Calculated properties

At the PET-OMAD-S (machine-learned potential) level, Pb3CdS2Se2 (space group R3m) shows a cell volume per atom of 25.4 Å³/atom.
According to PBEsol, tetragonal Al5Ni3RhRu (space group P4mm) has an electronic density of states near the Fermi level (within about 0.2 eV) of 0.441 states/eV per atom.